Calculations on Al_Si substitutional impurity at the NiSi<sub>2</sub>(110)∥Si(110) interface (areal density 1.59 × 10¹⁴ cm⁻²) with HSE06 (remark: an idealized interface; the same calculation in r2SCAN failed its lab check) yield a change in electron barrier height upon doping of -0.04 eV.
Calculations on C54-TiSi<sub>2</sub>(111) contact on Si(001) with Ga_Si at the interface (areal density 1.12 × 10¹⁴ cm⁻²) with r2SCAN (remark: an idealized interface; this method failed its lab check) yield a change in electron barrier height upon doping of 0.01 eV.
Calculations on Sb_Si at the IrSi(001)/Si(111) interface (areal density 0.65 × 10¹⁴ cm⁻²) with r2SCAN (remark: an idealized interface; this method failed its lab check) yield a change in electron barrier height upon doping of -0.24 eV.
With HSE06, we obtain for In_Ga at the Au(001)/GaAs(001) interface (areal density 1.56 × 10¹⁴ cm⁻²) (remark: a coarse k-mesh; an idealized interface; the same calculation in r2SCAN failed its lab check on Si and Ge) a change in electron barrier height upon doping of 0.02 eV.
With r2SCAN, we obtain for Ti dopant on the interfacial Ni site of the NiSi(100)/Si(111) contact (areal density 1.3 × 10¹⁴ cm⁻²) (remark: another sort of site lies lower; an idealized interface; this method failed its lab check) a change in electron barrier height upon doping of 0.02 eV.
Calculations on As_Si at the C49-TiSi<sub>2</sub>(021)/Si(110) interface (areal density 1.19 × 10¹⁴ cm⁻²) with r2SCAN (remark: an idealized interface; this method failed its lab check) yield a change in electron barrier height upon doping of -0.13 eV.
With r2SCAN, we obtain for C in place of Si at the interface of C54-TiSi2(010) on Si(001) (0.67×10¹⁴ per cm²) (remark: another sort of site lies lower; an idealized interface; this method failed its lab check) a change in electron barrier height upon doping of 0.03 eV.
With HSE06, we obtain for La dopant on the interfacial Ti site of the TiSi(010)/Si(110) contact (areal density 1.59 × 10¹⁴ cm⁻²) (remark: a lone dopant may differ; an idealized interface; the same calculation in r2SCAN failed its lab check) a change in electron barrier height upon doping of -0.18 eV.
With HSE06, we obtain for S_As at the Pd(001)/GaAs(001) interface (areal density 1.56 × 10¹⁴ cm⁻²) (remark: a coarse k-mesh; an idealized interface; the same calculation in r2SCAN failed its lab check on Si and Ge) a change in electron barrier height upon doping of -0.25 eV.
Calculations on Ge_Si at the TaSi<sub>2</sub>(10-10)/Si(001) interface (areal density 0.56 × 10¹⁴ cm⁻²) with r2SCAN (remark: an idealized interface; this method failed its lab check) yield a change in electron barrier height upon doping of 0.00 eV.
With r2SCAN, we obtain for Al_(Ge,Si) at the CoSi<sub>2</sub>(001)/Si<sub>0.5</sub>Ge<sub>0.5</sub>(001) interface (areal density 0.81 × 10¹⁴ cm⁻²) (remark: an idealized interface; this method failed its lab check) a change in electron barrier height upon doping of 0.08 eV.
Calculations on Sb_Si at the Er<sub>3</sub>Si<sub>5</sub>(0001)/Si(111) interface (areal density 1.3 × 10¹⁴ cm⁻²) with r2SCAN (remark: the Fermi level reaches a band edge; a lone dopant may differ; an idealized interface; this method failed its lab check) yield a change in electron barrier height upon doping of -0.06 eV.